Calculated properties

PET-OMat-S (machine-learned potential) run on BaPd2Bi2 in P4/mmm finished: lowest optical-branch frequency at the BZ center (negative for an imaginary mode) = 11.87 cm^-1
SevenNet-0 (machine-learned potential) run on InGaAl2O6 in Cm, -3% biaxial strain in the (010) plane, other dimensions held finished: lowest optical-branch frequency at the BZ center (negative for an imaginary mode) = 92.42 cm^-1
DFT (PBEsol) run on alpha-GeTe, -0.8% biaxial strain in the (11-20) plane finished: lowest optical-branch frequency at the BZ center (negative for an imaginary mode) = 70.82 cm^-1
MACE-MPA-0 (machine-learned potential) run on HfSiC2 in P6_3mc (remark: doubtful: it relaxed to a cell whose proportions differ from the given one's by over 8%) finished: lowest optical-branch frequency at the BZ center (negative for an imaginary mode) = 57.85 cm^-1
PET-MAD-S 1.6+D3(BJ) (machine-learned potential) run on AuBiF4 in Cmmm finished: lowest optical-branch frequency at the BZ center (negative for an imaginary mode) = -188.5 cm^-1
r2SCAN meta-GGA run on AlB2-type TaB2 in P6/mmm finished: lowest optical-branch frequency at the BZ center (negative for an imaginary mode) = 406.1 cm^-1
SevenNet-l3i5 (machine-learned potential) run on CoNi2Cu2 in R3m finished: lowest optical-branch frequency at the BZ center (negative for an imaginary mode) = 70.17 cm^-1
PET-OMat-S (machine-learned potential) run on SnPdTe2S2 in P2/m finished: lowest optical-branch frequency at the BZ center (negative for an imaginary mode) = 54.09 cm^-1